{"formula": "HgZnSe2", "sg": "Pmn2_1", "case": "neutral Se self-interstitial (Se_i), calculated in a cell of 32 atoms", "xc": "HSE06", "max. displacement of host atoms [Å]": 1.147}